Computed values

Calculations on C-doped polar orthorhombic ZrO2 (Pca2₁) with C on 6.25% of cation sites (zero stress, one Zr30C2O64 special quasirandom structure (SQS)) with HSE06 on r2SCAN+rVV10 geometries (remark: not checked against measurements) yield a computed band gap (counting any defect levels) of 5.27 eV.
Calculations on tetragonal P42/nmc HfO2 with Si substituting 6.25% of the cations (film constrained in plane to the (111) net of the polar phase, biaxially strained by +1%, own lowest-energy orientation, alloy modeled by one Hf30Si2O64 SQS) with r2SCAN+rVV10 (remark: not checked against measurements; the tetragonal cell is distorted, and is tetragonal only on average) yield a computed band gap (counting any defect levels) of 5.04 eV.
With HSE06 on r2SCAN+rVV10 geometries, we obtain for α-PbO2-type TiO2 with 1 Mg for Ti and 2 F for O in 8 formula units (lowest arrangement found, stress-free, space group C2) (remark: not checked against measurements; the α-PbO2-type cell's phonons weren't tested) a computed band gap of 4.32 eV.
With HSE06 on r2SCAN+rVV10 geometries, we obtain for iron-doped ZrO2 in the polar Pca2_1 phase, Fe on 18.8% of cation sites with compensating V_O on 4.69% of O sites (zero stress, one Zr26Fe6O61 special quasirandom structure (SQS)) (remark: not checked against measurements) a computed band gap (counting any defect levels) of 3.35 eV.